rev-vdW-DF2 predicts that cyclo[C(CHCH2)CHCHCHCHCH] adsorbed on Ru(0001) precovered with 2.0 CN per nm² (1.02 nm² cell) has a net atoms-in-molecules (AIM) charge of the adsorbate of -0.47 e, a ΔWF on adsorption of -1.17 eV and an upper end of the adsorbate's harmonic vibrational spectrum of 3071 cm⁻¹.
r2SCAN-D4//ωB97X-D3(BJ) predicts that dissociative electron attachment to gas-phase SeO yielding O⁻ and Se (remark: not checked against measurements) has a minimum energy thermochemically required for the reaction at 0 K of 3.17 eV.
r2SCAN-D4//ωB97X-D3(BJ) gives the gas-phase electron-impact dissociative ionization e + HfCl<sub>2</sub>(NH<sub>2</sub>)<sub>2</sub> → HfCl<sub>2</sub>(NH<sub>2</sub>)⁺ + NH<sub>2</sub> + 2e (remark: not checked against measurements) a minimum energy thermochemically required for the reaction at 0 K of 11.55 eV.
scalar-relativistic ωB97M-V gives the Cr–As pair (neutral atoms, isolated) (lowest potential curve found, separated-atom asymptote set to zero) (remark: not checked against measurements) an interatomic potential at 1.2 Å of 42.61 eV, an interatomic potential at 1.3 Å of 26.95 eV, an interatomic potential at 1.4 Å of 17.06 eV, an interatomic potential at 1.5 Å of 10.15 eV, an interatomic potential at 1.6 Å of 5.702 eV and an interatomic potential at 1.8 Å of 0.898 eV.
r2SCAN+rVV10 predicts that the etch step (*O)3Si(CH3) + H2O(g) → (*O)3Si(OH) + CH4(g) (H2O replacing CH3) on SiO<sub>2</sub> (amorphous, Si-CH<sub>3</sub> coverage 4.1 nm⁻²) (Si site with initial Si-O bond lengths of 1.61, 1.64 and 1.66 Å and Si-C of 1.84 Å, cleavage of the 1.84 Å bond, 1.45 nm² surface cell) (remark: one patch of a glass that a learned potential made; one site of one small amorphous model) has a Si-O distance at the transition state (a bond that the reaction forms) of 1.83 Å, a C-H distance at the transition state (a bond that the reaction forms) of 1.42 Å, an oxygen–hydrogen separation in the transition state for the bond that breaks of 1.17 Å, a silicon–carbon separation in the transition state for the bond that breaks of 2.19 Å and a lower-bound value of the transition structure's imaginary frequency of 1168 cm⁻¹.
PBE0-D3(BJ)//ωB97X-D3(BJ) predicts that the gas-phase ligand exchange AlH(CH3)2 + SiH3N(CH3)2 → AlH(N(CH3)2)(CH3) + SiH3CH3 (remark: not checked against measurements) has an enthalpy of activation at 298 K (singlet pathway, from separated reactants) of -2.9 kJ/mol.
PBEsol ΔSCF on r2SCAN+rVV10 geometries predicts that a Hf atom (in Cl2Hf; bonded to 2 Cl, and to 4 O of the surface) of the adsorbed product of the step HfCl3* → HfCl2* + Cl* (earlier: HfCl4 dissociates at its bond to Cl) on bare α-Al2O3(0001) (coverage 0.73 per nm²) (remark: not checked against measurements; the product may have lower forms; less sure for a transition metal in a compound) has a Hf 4f7/2 core-level shift with respect to Hf bound to 4 Cl atoms in gaseous HfCl<sub>4</sub> of -1.72 eV.
ωB97M-V/SMD//B3LYP-D4 with 12 explicit outer waters gives the water-solvated [Sr(C<sub>3</sub>H<sub>2</sub>O<sub>4</sub>)(H<sub>2</sub>O)<sub>6</sub>] complex (square antiprismatic, singlet, ligand bound by 2 carboxyl O; ligand, in any protonation state: malonate) a Σq_IAO(outer H2O) of 0.00 e.
r2SCAN on HSE06 geometries gives a substitutional F dopant in cubic diamond (C) (charge -1, spin 1, about C3v symmetry, nucleus: C with 4 C at 1.53 to 1.55 Å, 2.34 Å from the atom with the most spin, mean of 6 alike) (remark: in a test radical the isotropic part was over 25% off the all-electron value) a ¹³C Fermi contact term a of 15.2 MHz and a dipolar part of the ¹³C hyperfine interaction, (A∥ − A<sub>iso</sub>)/2 of 1.60 MHz.
HSE06 on r2SCAN geometries gives a Ga atom (bonded to 5 O; to 4 O without the defect; 3.12 Å from the defect) at an O vacancy holding two H (charge +2; as one H on metal and a hydroxyl; the missing O was bonded to 2 In, 1 Ga and 1 Zn; nearest metals In at 2.0 Å, In at 2.2 Å, Ga at 2.2 Å, Zn at 2.9 Å and Ga at 3.4 Å) in amorphous InGaZnO_x (In/Ga/Zn molar ratio 3/1/2) (remark: such values missed their lab check; a learned potential made the glass) a ⁷¹Ga quadrupolar coupling constant C_Q of 24.7 MHz.
r2SCAN+rVV10 gives polar orthorhombic (Pca21) Hf0.5Zr0.5O2 with Gd on 6.25% of the cation sites and F on 3.12% of the anion sites (stress-free, one quasi-random Hf15Zr15Gd2O62F2 cell, uniform polarization reversal with oxygen crossing the cation planes, through Pbcm) a mean distance moved by the anions relative to the cations of 0.704 Å and an effective charge per anion over the polarization reversal path of -1.96 e.
CCSD(T)//PBE0-D3(BJ) predicts that the gas-phase reaction La(NEtMe)3 → LaH(NEtMe)2 + MeN=CHMe (remark: not checked against measurements; the saddle lies below the separated products) has a ΔH^‡(298 K), single step of 87.7 kJ/mol.
PBEsol predicts that S substituting for Ti at the (113) twin boundary in C54 TiSi2 (one solute atom per 0.72 nm², with a the shortest axis and c the longest) (remark: not checked against measurements; the solute relaxes over 1 Å off that site) has a minimum segregation energy over all sites, relative to a substitutional site in bulk TiSi<sub>2</sub> (negative if bound) of -2.24 eV.
HSE06 on r2SCAN geometries gives a Ga atom (bonded to 5 O at 1.85 to 2.15 Å) (the higher in coupling of 2 such) in Ga<sub>2</sub>O<sub>3</sub> (amorphous) (defect-free, melt-quenched sample 2) (remark: such values missed their lab check; a learned potential made the glass) a ⁷¹Ga quadrupolar coupling constant C_Q of -11.3 MHz.
r2SCAN+rVV10 gives polar orthorhombic (space group No. 29) HfO<sub>2</sub> co-substituted with La (6.25% of cation sites) and Gd (6.25% of cation sites) plus compensating O-site vacancies (3.12% of O sites) (fully relaxed (zero stress), one Hf<sub>28</sub>La<sub>2</sub>Gd<sub>2</sub>O<sub>62</sub> SQS realization, single ferroelectric domain, Voigt axes 1 ∥ long lattice vector and 3 ∥ P counted from fluorite) (remark: not checked against measurements) a stiffness matrix element C11 of 357 GPa, a stiffness matrix element C22 of 384 GPa, a stiffness matrix element C33 of 387 GPa, a stiffness matrix element C23 of 138 GPa, a stiffness matrix element C13 of 121 GPa and a stiffness matrix element C12 of 150 GPa.
RPBE//rev-vdW-DF2 predicts that BH<sub>2</sub>OC(CH<sub>3</sub>)(CHC(CH<sub>3</sub>)(O)) on Co(0001) (remark: the same calculation in rev-vdW-DF2 missed its lab check) has an adsorption energy, with more negative values meaning stronger binding of 0.67 eV and a formation energy relative to BH<sub>3</sub>(g), H<sub>2</sub>O(g), CH<sub>4</sub>(g) and H<sub>2</sub>(g) of 5.31 eV.
r2SCAN+rVV10 predicts that polar orthorhombic (Pca21) Hf0.5Zr0.5O2 with Mg on 3.12% of the cation sites and compensating vacancies on 1.56% of the O sites (clamped to the polar phase's (111) plane at -3% biaxial strain, in its own lowest orientation, one quasi-random Zr16Hf15MgO63 cell) has a cell volume per cation of 32.43 Å3 and an average in-plane stress (positive = tensile, negative = compressive) of -12.5 GPa.
CCSD(T)//ωB97X-D3(BJ) gives the gas-phase ion-pair formation e⁻ + YCl2(SMe) → YCl2⁺ + SMe⁻ + e⁻ (remark: not checked against measurements) a minimum energy thermochemically required for the reaction at 0 K of 8.61 eV.
r2SCAN+rVV10//rev-vdW-DF2 gives adsorbed cyclic CH(SiI<sub>3</sub>)CHCHCHCH on the Si-terminated RhSi(011) surface (MnP structure type, lattice parameters b < a < c) (remark: the same calculation in rev-vdW-DF2 missed its lab check on binding energies) a harmonic free energy of adsorption at 10 Pa and 200 °C of -0.55 eV, a harmonic free energy of adsorption at 10 Pa and 300 °C of -0.22 eV and a harmonic free energy of adsorption at 10 Pa and 400 °C of 0.10 eV.
optB88-vdW//r2SCAN+rVV10 gives tricarbonyl(trimethylenemethane)ruthenium adsorbed on a full inhibitor layer of butyltrihydroxysilane (bound by Si(nBu)(OH)3 + NH2* → SiC4H11O3* + NH3; 3.4 per nm²), less one molecule per cell, on amorphous Si<sub>3</sub>N<sub>4</sub>, surface groups: 4.3 NH<sub>2</sub>/nm² + 4.3 NH/nm² (1.16 nm² supercell) (remark: not checked against measurements; one patch of a glass that a learned potential made; the reference layer relaxed to a lower form; the slab has a lower form) an adsorption energy of the intact molecule, negative when bound of -0.95 eV.
r2SCAN+rVV10 predicts that an unsupported 8-cation-layer (011) slab cleaved from ferroelectric o-Hf<sub>0.5</sub>Zr<sub>0.5</sub>O<sub>2</sub> (Pca21) (polar along c, Hf and Zr ordered in alternate layers, after adsorption of 3 H<sub>2</sub>O on each face of the 37 Å² cell) (remark: not checked against measurements) has a (d_7,8 − d<sub>bulk</sub>)/d<sub>bulk</sub> for cation planes numbered from the +P face of 2.4 %.
B2GP-PLYP-D3(BJ)//ωB97X-D3(BJ) gives the gas-phase electron-impact dissociative ionization e + CF<sub>3</sub>CO → CF<sub>3</sub>⁺ + CO + 2e (parent molecule: trifluoroacetyl radical) (remark: not checked against measurements) a minimum energy thermochemically required for the reaction at 0 K of 9.31 eV.
HSE06 (partly with r2SCAN force constants) + T-matrix and Boltzmann transport predicts that Sn on P's site in zinc-blende BP (F-43m) (charge -1, no free-carrier scattering, 1e20 defects/cm³, 300 K, relaxation-time approximation) (remark: the same calculation in r2SCAN missed its lab check on dopants that give free carriers) has a frequency at which the cumulative κ<sub>L</sub> reaches 50% of its total of 5.9 THz and a phonon mean free path Λ corresponding to a normalized cumulative thermal conductivity of 50% of 110 nm.
HSE06 on r2SCAN geometries predicts that an O atom (bonded to 2 In and 1 Ga; 2.63 Å from the defect) at an O vacancy (charge +2; the missing O was bonded to 2 In and 1 Ga; nearest metals Ga at 2.0 Å, In at 2.0 Å, In at 2.9 Å, In at 3.4 Å and Ga at 3.5 Å) in amorphous InGaZnO_x (In/Ga/Zn molar ratio 1/2/1) (remark: such values missed their lab check; a learned potential made the glass; includes a lasting rearrangement of the glass) has a nuclear quadrupole coupling constant C_Q of ¹⁷O of 6.08 MHz.